DFT results

compound & space group & case & method & remark & result \\
\hline
RhRu5 & Cmmm & - & HSEsol & - & DOS within ~0.2 eV of E_F 0.740 states/eV per atom \\
FeSrBa2S6 & I4/m & - & r2SCAN+SOC & - & DOS within ~0.2 eV of E_F 0.498 states/eV per atom; maximum atom-resolved spin moment 2.539 μB; maximum on-site orbital magnetic moment (absolute value) 0.028 μB \\
Al4Co2RhRu & I4/mmm & - & LDA & - & DOS within ~0.2 eV of E_F 0.286 states/eV per atom \\
PtSnNbS6 & P3m1 & sheared by +1.12% between the [1-100] and [11-20] axes & r2SCAN+rVV10 & - & DOS within ~0.2 eV of E_F 0.257 states/eV per atom; strain energy E_s 0.482 meV per atom; τ_shear 0.680 GPa \\
InNiMg5 & P4/mmm & +1.5% biaxial (001) strain at constant perpendicular cell length & HSE06 & - & DOS within ~0.2 eV of E_F 0.294 states/eV per atom \\
GdTe2 & P4/nmm & - & PBEsol & doubtful & DOS within ~0.2 eV of E_F 0.672 states/eV per atom \\
tungsten carbide (WC) & F-43m & - & PBEsol & - & DOS within ~0.2 eV of E_F 0.519 states/eV per atom; average v_F 4.414 10⁵ m/s; energy relative to the P4/nmm phase 347.2 meV per atom \\
NiCu4Ag4 & I4/mmm & - & PBEsol & - & DOS within ~0.2 eV of E_F 0.341 states/eV per atom; Voigt–Reuss–Hill shear modulus 44.73 GPa; Hill Young's modulus E_H 121.8 GPa; elastic constant C11 208.0 GPa; elastic constant C12 96.71 GPa; elastic constant C13 135.1 GPa \\
Al4CuIr5 & P4/mmm & - & LDA & - & DOS within ~0.2 eV of E_F 0.276 states/eV per atom \\
Hf2Ge & I4/mcm & +3% uniaxial strain along [110] & WC & - & DOS within ~0.2 eV of E_F 0.421 states/eV per atom; uniaxial stress σ (positive in tension) 5.884 GPa \\
ReLi3H6 & Fm-3m & - & SCAN & - & DOS within ~0.2 eV of E_F 0.313 states/eV per atom; spin polarization around the Fermi energy -100 %; maximum atom-resolved spin moment 1.865 μB \\
Pt3Co3MoTi & P-4m2 & in the unit cell of TiMoCo3Al3 & TM & - & DOS within ~0.2 eV of E_F 0.800 states/eV per atom; spin polarization around the Fermi energy -36.64 %; maximum atom-resolved spin moment 1.437 μB \\
MoV4Si3 & Cmmm & external pressure of 2 GPa & PBEsol & - & DOS within ~0.2 eV of E_F 0.830 states/eV per atom \\
Zn2Ir2La & I4/mmm & sheared by +1.8% between the [100] and [001] axes & r2SCAN+SOC & - & DOS within ~0.2 eV of E_F 0.451 states/eV per atom \\
Al2Cu2Pd2TiZr & P-4m2 & +2.25% uniaxial deformation along [001] & HSE12s & - & DOS within ~0.2 eV of E_F 0.307 states/eV per atom \\
Ag2Sr2PSb & P-6m2 & external pressure of 1 GPa & r²SCAN & - & DOS within ~0.2 eV of E_F 0.012 states/eV per atom \\
Nb3B4 & Immm & +2% biaxial strain in the (100) plane & r²SCAN & - & DOS within ~0.2 eV of E_F 0.297 states/eV per atom; strain energy E_s 15.19 meV per atom; ⟨σ_∥⟩ (tension positive) 11.12 GPa \\
Au4Zr & I4/m & biaxially strained by +1% in the (001) plane & HSE06 & - & DOS within ~0.2 eV of E_F 0.241 states/eV per atom; strain energy E_s 0.624 meV per atom; ⟨σ_∥⟩ (tension positive) 0.644 GPa \\
FeMn3Pt4 & I4/mmm & - & AM05 & not the ground state & DOS within ~0.2 eV of E_F 1.011 states/eV per atom; spin polarization around the Fermi energy -14.21 %; maximum atom-resolved spin moment 3.536 μB \\
Ta3Mo5 & Imm2 & at 2 GPa & HSE06 & - & DOS within ~0.2 eV of E_F 0.401 states/eV per atom \\
Ni5Zn & Cmmm & - & optB86b-vdW & - & DOS within ~0.2 eV of E_F 1.239 states/eV per atom; spin polarization around the Fermi energy -57.33 %; maximum atom-resolved spin moment 0.418 μB \\
Al4AgPt2Ru & Pmmm & - & HSE06 & - & DOS within ~0.2 eV of E_F 0.243 states/eV per atom \\
SbGa2NAs2 & Imm2 & - & vdW-DF2 & - & DOS within ~0.2 eV of E_F 0.337 states/eV per atom \\
NbMo2Te6 & C2/m & - & rev-vdW-DF2 & - & DOS within ~0.2 eV of E_F 0.286 states/eV per atom \\
AlErSi2 & P-3m1 & - & HISS & - & DOS within ~0.2 eV of E_F 0.240 states/eV per atom; spin polarization around the Fermi energy -4.94 %; maximum atom-resolved spin moment 3.021 μB \\
CaIrGaSn & Cmc21 & at 2 GPa & LDA & - & DOS within ~0.2 eV of E_F 0.481 states/eV per atom \\
InB3N3P & Amm2 & - & GFN1-xTB (tight binding) & - & DOS within ~0.2 eV of E_F 0.333 states/eV per atom \\
GaPd2Mg & Fm-3m & - & WC & - & DOS within ~0.2 eV of E_F 0.387 states/eV per atom; average v_F 8.875 10⁵ m/s; elastic constant C11 149.7 GPa; elastic constant C12 130.7 GPa \\
Co4MgCa & F-43m & +0.75% uniaxial deformation along [001] & PBEsol & - & DOS within ~0.2 eV of E_F 1.220 states/eV per atom; spin polarization around the Fermi energy -73.83 %; maximum atom-resolved spin moment 1.483 μB; E_MAE (easy axis > 0) 0.012 meV per atom; K_u 0.134 MJ/m³; orbital magnetic moment of the most magnetic element 0.096 μB \\
W2C & P-31m & +2% biaxial strain in the (11-20) plane, other dimensions held & LDA & - & DOS within ~0.2 eV of E_F 0.618 states/eV per atom \\
WV6 & R-3 & - & PBEsol & - & DOS within ~0.2 eV of E_F 1.473 states/eV per atom \\
PbAlMn & P4/nmm & in the unit cell of MnAlGe & TASK & - & DOS within ~0.2 eV of E_F 0.276 states/eV per atom; spin polarization around the Fermi energy 36.72 %; maximum atom-resolved spin moment 2.613 μB \\